Simulation summary

GaAs (F-43m), Mn on Ga's site at the As core of the 90° Shockley partial, Burgers vector 1/6⟨112⟩, line along ⟨110⟩, glide plane (111), core structure: glide set, with the double-period reconstruction, one defect per 16.0 Å of line by r2SCAN (remark: this method missed its lab check in Si; includes the potential of a charged line, which depends on the cell) => binding energy to the dislocation (positive = attractive) at a Fermi level 0.2 eV above the VBM 0.72 eV, binding energy to the dislocation (positive = attractive) at a Fermi level 0.82 eV above the VBM 0.72 eV
Si(100)-(2×1):H with one H per dimer atom, reaction Si-H* + MoOF4 → Si-(MoOF4·H)*, 1.18 nm² cell by rev-vdW-DF2//r²SCAN+rVV10 (remark: r2SCAN+rVV10 missed its lab check on barriers; an electron probably moves on adsorption) => transition-state energy relative to the adsorbed state 1.05 eV
free-standing wurtzite (P6_3mc) GaN(10-10) slab with 6 cation layers, 2×1 cell, with 2 NH3 taken up on each face per 33 Å² cell by r²SCAN+rVV10 (remark: not checked against measurements) => surface energy σ (mean of both faces, relative to the crystal and free NH3 at 0 K) 0.02 J m⁻², excess energy over bulk wurtzite (space group P63mc) and isolated NH3 at 0 K 3.1 meV per cation, ΔE_ads per NH3 vs. the bare slab (exothermic if negative) -2.142 eV
reaction BN(C(CH3)(NCH(CH3)2))(CH(CH3)2)* → iPr-amd* + B* on Co(0001), iPr-amd: N,N'-diisopropylacetamidinate by harmonic transition-state theory on rev-vdW-DF2 (remark: this method missed its lab check on barriers) => log10 of the rate constant of the forward reaction in s⁻¹ at 200 °C -4.6, log10 of the rate constant of the forward reaction in s⁻¹ at 300 °C -1.6, log10 of the rate constant of the forward reaction in s⁻¹ at 400 °C 0.6, log10 of the site-normalized backward rate constant in s⁻¹ at unit coverages, 300 °C 9.1
gas-phase reaction GaMe2(NC4H8) → GaMe2 + NC4H8, NC4H8: pyrrolidino by a collision-limit estimate on CCSD(T)//PBE0-D3(BJ) (remark: not checked against measurements) => upper bound on log10(k∞/s⁻¹) at 200 °C -18.4, upper bound on log10(k∞/s⁻¹) at 300 °C -11.8, upper bound on log10(k∞/s⁻¹) at 400 °C -7.1
WC (P-6m2), Mn on C's site by PBEsol on r²SCAN geometries (remark: not checked against measurements) => E_sol(Mn), μ_Mn = E_bulk(Mn), μ_C = E(diamond) 5.27 eV
an isolated pair of neutral Si and Hg atoms, lowest electronic state found, positive if the Hg end is positive by scalar-relativistic r²SCAN => electric dipole moment at an internuclear distance of 1.2 Å 0.12 D, electric dipole moment at an internuclear distance of 1.3 Å 0.43 D, electric dipole moment at an internuclear distance of 1.4 Å 0.68 D, electric dipole moment at an internuclear distance of 1.5 Å 0.91 D, electric dipole moment at an internuclear distance of 1.6 Å 1.11 D, electric dipole moment at an internuclear distance of 1.8 Å 1.44 D
reaction CoCp(CO)2* → Co(cyclo[CCHCHCHCH])(CO)2* + H* on Si-terminated CoSi2(111) precovered with 16.1 Si per nm², 1.49 nm² cell by harmonic transition-state theory on RPBE//rev-vdW-DF2 (remark: the barrier may be too high, as the path starts above the reactants' lowest state; the barrier may be too low, as DFT didn't follow the whole path; may be too fast, as any rise to the separated fragments isn't counted; the reactant is unbound in this method, so this means little) => log10 of the rate constant of the forward reaction in s⁻¹ at 200 °C 5.2, log10 of the rate constant of the forward reaction in s⁻¹ at 300 °C 6.7, log10 of the rate constant of the forward reaction in s⁻¹ at 400 °C 7.7
N_O defect in a W(110)/m-HfO2(010)/W(110) MIM structure with 5.6 additional O atoms per nm², 1.7 Å from the electrode's outer plane at interface 1, at a site bonded to 2 Hf + 2 W, 9.4×10¹³ per cm² by LAK (remark: one site in one model) => defect-to-electrode electron transfer (Bader charge analysis) -0.34, Q_Bader(N) -1.67 e
alpha-quartz SiO2, B_Si–Ge_Si complex, charge 0, spin 1/2, about C1 symmetry, nucleus: Ge with 4 O at 1.72 to 1.77 Å, part of the defect, 1.77 Å from the atom with the most spin by DD-PBE0 on HSE06 geometries => ⁷³Ge NQCC (eQV_zz/h) -11.4 MHz, net spin within the atom's Voronoi cell -0.006 electrons
monoclinic HfO2 (No. 14), Ta_i defect, net spin 1 μB at charge -2 and 0 μB at charge -3 by r2SCAN (remark: one charge is never the lowest (negative U); the carrier changes its orbital on the way; one charge would lose its carrier to a band; from an extrapolated curve; such barriers missed their lab check, and real ones can be far lower) => Marcus barrier for electron capture in charge state -2 0.28 eV
isolated slab of 6 cation layers cleaved from bulk brookite TiO2 parallel to (001), indexed on a 9.2 × 5.4 × 5.1 Å cell, with 1 H2O taken up on each face per 50 Å² cell by r²SCAN+rVV10 (remark: not checked against measurements) => avg. bond length of surface O (CN = 2) 1.84 Å, mean QTAIM charge of surface O with 2 nearest-neighbour cations -1.11 e, avg. bond length of surface O (CN = 3) 1.97 Å, mean QTAIM charge of surface O with 3 nearest-neighbour cations -1.18 e, mean cation–OH bond distance for 1-fold coordinated OH at the surface 1.79 Å, mean Bader charge of surface μ_1-OH -0.52 e
regular Si-O bond near the interface of SiO2 on Si(001), 0.7 Å into the amorphous SiO2 from interface 1, total charge 0, reaction: among the atoms of Si-O + H2O, a step that breaks O-H and forms Si-O and O-H by RPBE + transition-state theory with a kT/h prefactor (remark: one path at one site in one model; a more direct path may be much lower; the reactants have a lower arrangement; not checked against measurements) => log10 of the ZPE-corrected forward rate constant in s⁻¹ at 125 °C 2.3, log10 of the ZPE-corrected forward rate constant in s⁻¹ at 400 °C 6.9
amorphous In-Ga oxide (In:Ga = 1:5), Ga atom (bonded to 5 O at 1.89 to 2.05 Å), defect-free, quenched sample 1 by LAK on r²SCAN geometries (remark: such values missed their lab check; a learned potential made the glass) => C_Q(⁷¹Ga) 15.4 MHz
amorphous mixed oxide of indium, gallium and zinc in the atomic proportions 2:1:2, O atom (neighbours Zn at 2.03 Å (which has 4 O), In at 2.09 Å (5 O), In at 2.12 Å (5 O), In at 2.34 Å (6 O); 2.43 Å from the defect) at an O vacancy (charge +2; the missing O was bonded to 2 In and 2 Zn; nearest metals In at 2.4 Å, Zn at 2.7 Å, In at 2.8 Å, Zn at 3.2 Å and In at 3.6 Å) by LAK ΔSCF on r²SCAN geometries (remark: not checked against measurements; a learned potential made the glass; includes a lasting rearrangement of the glass; without the cell's charged background, about 0.2 eV higher per unit of positive charge) => oxygen 1s core-level binding energy minus its mean value in the film without defects 0.56 eV
A-type La2O3, migration of the Co interstitial, path: the lowest for long-range travel within one plane, charge 0 by r2SCAN (remark: a rival form or path lies close; the supercell may bias an open shell's anisotropy; not checked against measurements) => slope of migration energy vs. tensile biaxial strain in the (001) plane 151 meV/%, minimum strain derivative of the migration barrier over orientations, uniaxial stress along [100] (tensile strain positive) 7 meV/%, upper limit over orientations of the slope of hopping barrier versus tensile strain, uniaxial loading along [100] 66 meV/%